First-principles data

bare (110) face of RuAl, surface Al atom (bonded to 6 Ru and 2 Al, and to O of the adsorbate; level with the adsorbate-free surface's top heavy atom; one of 2 alike) beside reacted H2O2 (split into 2 × OH (on Al and Ru)), coverage = 1.00/nm2 by r2SCAN+rVV10 (remark: other products may be lower) → d_min(Al–Ru) 2.48 Å, longest Al-Ru bond distance 2.84 Å, lower end of the Al–Al bond-length range 2.82 Å, longest Al–Al bond length 2.94 Å, bond length between surface Al and adsorbate O 1.83 Å